Simulation summary

fluorinated α-Al2O3 (0001) surface with an F coverage of 15.3 nm⁻², ligand transfer F* + SiCl4 → Cl* + SiFCl3, which hands Cl to a top Al atom (originally bonded to 3 O and 3 F; already with 2 Cl in place of as many F), surface area of 1.37 nm² per cell / ωB97M-V//r²SCAN+rVV10 (remark: r2SCAN+rVV10 missed its lab check on barriers; a higher saddle may lie on the way; a lower path may exist; a surface atom is also pulled from its site) / activation energy from the adsorbed state 2.76 eV / apparent activation barrier relative to the separated reactants 2.37 eV / reverse barrier height referenced to the adsorbed products 1.16 eV / E_a,overall (largest rise from any state to a later one, incl. desorption) 2.76 eV
bare diamond(100) with symmetric dimers (2×1), etch step NF3(g) → F (on 1 C) + NF2 (near the surface, with no covalent bond to it) (NF3 breaking its N-F bond), simulation cell of 1.01 nm² / rev-vdW-DF2//r²SCAN+rVV10 (remark: not checked against measurements; its electronic state is in doubt; r2SCAN+rVV10's magnetism here may be an artefact) / activation energy from the adsorbed state 0.26 eV / transition state energy E_TS referenced to the free reactants 0.11 eV / overall activation energy (maximum energy increase from any state to any subsequent state) 0.26 eV
amorphous SiO2 surface with 1.4 free OH/nm², etch step (*O)3Si(OH) + H2O(g) → (*O)2Si(OH)2 + *OH (H2O breaking the Si-O back bond), scission of the 1.66 Å bond at the Si with starting Si-O bonds of 1.62, 1.63, 1.65 and 1.66 Å, in-plane cell area 1.45 nm² / HSE06-D3(BJ)//r²SCAN+rVV10 (remark: r2SCAN+rVV10 missed its lab check on barriers; one patch of a glass that a learned potential made; one site of one small amorphous model; the surface is metastable, as it has a lower form) / activation energy from the adsorbed state 0.62 eV / transition state energy E_TS referenced to the free reactants -0.07 eV / reverse activation energy 1.65 eV
1L MoS2 with a top-layer S vacancy concentration of 1/16, etch step PF3(g) → F (on 2 Mo) + PF2 (near the surface, with no covalent bond to it) (PF3 breaking its P-F bond), simulation cell of 1.40 nm² / rev-vdW-DF2//r²SCAN+rVV10 (remark: not checked against measurements; its electronic state is in doubt) / activation energy from the adsorbed state 1.33 eV / transition state energy E_TS referenced to the free reactants 1.10 eV / reverse activation energy 0.02 eV / overall activation energy (maximum energy increase from any state to any subsequent state) 1.33 eV